DFT results

With r²SCAN+rVV10, we obtain for the reaction O-H* + Ru(EtCp)2 → O-Ru(EtCp)* + EtCpH (Ru(EtCp)2 = bis(ethylcyclopentadienyl)ruthenium) at a full inhibitor layer of 1,3-diisopropylimidazol-2-ylidene (bound by IiPr + H* → C9H17N2*; 0.7 per nm²) on amorphous SiO2 with 4.1 OH per nm² (1.45 nm² cell) (remark: not checked against measurements; one patch of a glass that a learned potential made; the slab has a lower form) a transition-state energy relative to the separated reactants of 0.97 eV, a transition-state energy relative to the adsorbed state of 1.88 eV, a ΔE, separated reactants → adsorbed products of 0.19 eV and a ΔE$_{r}$ for non-interacting reactants going to non-interacting products of 2.09 eV.

With RPBE on PBEsol geometries, we obtain for Fe on Mo's site at the 1/2⟨111⟩ edge dislocation in Mo in Im-3m (Burgers vector 1/2⟨111⟩, line along ⟨112⟩, glide plane (110), one defect per 7.7 Å of line) (remark: the same calculation in r2SCAN missed its lab check in other metals) a defect–dislocation interaction energy, with attraction counted as positive of 0.88 eV.

With RPBE + defect scattering theory, we obtain for RuSi (ruthenium monosilicide) in Pm$\bar{3}$m (remark: not checked against measurements; may not be converged with the cell's size) a vacancy resistivity per at.% of Ru in excess of stoichiometry, dilute limit, for vacant Si sites of 16.0 μΩ·cm and a vacancy resistivity per at.% of Si in excess of stoichiometry, dilute limit, for vacant Ru sites of 7.74 μΩ·cm.

With r²SCAN+rVV10, we obtain for the Si$_{2}$Cl$_{6}$/monoclinic ZrO$_{2}$($\bar{1}$11) adsorption system, bare surface (coverage 0.75 per nm², reacted: split into Si2Cl4 (on O and Zr) and 2 × Cl (on Zr), 2 Si-Cl bonds opened) (remark: not checked against measurements; other products may be lower) an adsorption energy of the reacted state relative to the gas-phase molecule (negative if exothermic) of -4.25 eV.

With CCSD(T)//ωB97X-D3(BJ), we obtain for gaseous RhMeF2 (name: difluoro(methyl)rhodium) (remark: not checked against measurements) a vertical IE of 10.18 eV, an adiabatic ionisation potential (AIP) of 9.98 eV, a vertical electron affinity (VEA) of 2.48 eV, an adiabatic electron affinity of 2.74 eV and a VDE of the anion of 3.00 eV.

Calculations on V_O with added N near the a-Al$_{2}$O$_{3}$/a-InGaZn$_{4}$O$_{7}$ interface (0.7 Å into the amorphous Al2O3 from interface 1) with TASK (remark: one site in one model; the glass itself may hold the carrier; the same calculation in HSE06 missed its lab check) yield a (0/-1) charge transition level above the VBM of amorphous InGaZn$_{4}$O$_{7}$ of 1.32 eV.

Calculations on adsorbed O$_{2}$ on β-Si$_{3}$N$_{4}$(0001) with surface densities of 6.0 nm⁻² NH$_{2}$ and 6.0 nm⁻² NH (coverage 0.67 per nm², intact) with r²SCAN+rVV10 yield a nearest nonbonded approach of adsorbate O to surface N of 3.24 angstrom and a largest O-O bond length change, adsorbed minus free molecule of 0.001 angstrom.

With rev-vdW-DF2//r²SCAN+rVV10, we obtain for the reaction Al* + 3 F* + pyridine(g) → Al vacancy + AlF3(py)(g) (py = pyridine) at a top Al atom (originally bonded to 3 F and 3 O) on fluorinated α-Al$_{2}$O$_{3}$(0001), θ(F) = 10.2 nm⁻² (in a rebuilt form of the surface, 1.37 nm² cell) (remark: not checked against measurements; the starting site has a lower form; the surface has many rebuilt forms, and lower ones may exist) a net reaction energy per atom removed of 2.19 eV.

With PBE0-D3(BJ), we obtain for the gas-phase reaction MnCp(CO)2(PH3) → MnCp(CO)2 + PH3 a length of the Mn-P bond to the dissociating ligand before dissociation of 2.171 angstrom, a summed Wiberg-Mayer bond order to the departing ligand of 0.64, a relaxed force constant of the cleaved bond, before cleavage of 190 N/m, a Σq_Bader over the atoms of the leaving ligand, reactant state of 0.11 e and an electronic bond dissociation energy without fragment relaxation of 198 kJ/mol.

With PBEsol ΔSCF on r²SCAN+rVV10 geometries, we obtain for a C atom (in C5HF6O2; bonded to 3 F and C; one of 2 alike) of reacted hexafluoroacetylacetone (enol) (split into C5HF6O2 (on Ga) and H (on O)) on a-InGaZnO$_{4}$ with OH coverage of 6.9 nm⁻² (coverage 0.86 per nm²) (remark: its lab check passed, but had no case like this; one small patch, and a learned potential made the glass; the surface is metastable, as it has a lower form; other products may be lower; less sure, as electrons probably drifted into a level that the hole pulls down) a C 1s BE (vs. E$_{vac}$ of the adsorbate-free surface, one-point calibration to experiment) of 297.26 eV.

With harmonic transition-state theory on RPBE//rev-vdW-DF2, we obtain for the surface dissociation step B2(ad) → 2 B(ad) on ruthenium(0001) a log10 k$_{f}$(200 °C) in s⁻¹ of 5.8, a log10 k$_{f}$(300 °C) in s⁻¹ of 7.1, a log10 k$_{f}$(400 °C) in s⁻¹ of 8.0 and a log10 of the reverse rate coefficient in s⁻¹ per surface site at 300 °C, for unit coverages of the reacting species of 8.3.

With harmonic transition-state theory on optB88-vdW//rev-vdW-DF2, we obtain for CH$_{3}$OH(ads) → CH$_{3}$(ads) + OH(ads) on CoSi$_{2}$(111) with Si termination (remark: the same calculation in rev-vdW-DF2 missed its lab check on barriers) a log10 k$_{f}$(200 °C) in s⁻¹ of 4.3, a log10 k$_{f}$(300 °C) in s⁻¹ of 6.0, a log10 k$_{f}$(400 °C) in s⁻¹ of 7.3, a log10 of the reverse rate coefficient in s⁻¹ per surface site at 300 °C, for unit coverages of the reacting species of -6.0 and a log10 of the reactive sticking coefficient at 300 °C of -5.6.

Calculations on Cu at the In position (CuIn) in zinc-blende indium phosphide (in its lowest form at each charge) with DD-r²SCAN yield a defect relaxation volume in charge state -2 at E$_{F}$ = E$_{VBM}$ of -16.9 Å3, a V$_{rel}$ (q = -2, E$_{F}$ = CBM) of -45.0 Å3, a change in formation energy per unit tensile biaxial strain in the (001) plane for charge state -2 with the Fermi level at the valence band maximum of 68 meV/% and a ∂E$_{form}$/∂ε for [110] uniaxial loading with free lateral relaxation, tensile strain positive, charge -2, Fermi energy at the VBM of 34 meV/%.

Calculations on a Zn atom (bonded to 4 O at 1.92 to 2.03 Å) in amorphous In-Ga-Zn-O (In:Ga:Zn = 3:1:1) (defect-free, quenched sample 3) with r2SCAN meta-GGA (remark: such values missed their lab check; a learned potential made the glass; the sign means little, as η is near 1) yield a zinc-67 quadrupolar coupling C_Q of -11.7 MHz and an EFG asymmetry parameter η of 0.96.

With r²SCAN+rVV10, we obtain for PhSH adsorbed on bare W(110) (coverage 0.88 per nm², intact) (remark: this method missed its lab check; at best metastable, as a reacted form is lower in r2SCAN+rVV10) an E$_{ads}$ (negative for stable adsorption) of -3.90 eV.

With rev-vdW-DF2, we obtain for RhCl(CO)$_{2}$* dissociation into RhCl(CO)* and CO* on B-precovered Rh(111) (23.8 B/nm²) (1.01 nm² cell) (remark: the layer has a lower arrangement that the search missed; the barrier may be too high, as the path starts above the reactants' lowest state; the surface itself rearranges; the layer rearranges into a lower form than its reference) a breaking Rh-C bond distance at the TS of 2.66 angstrom, an abs(ν$_{imag}$) at the TS, rigid slab of 90 1/cm, a q$_{Bader}$(ads) at the TS of -0.59 e and a zero-point vibrational energy correction to the forward reaction barrier of 0.01 eV.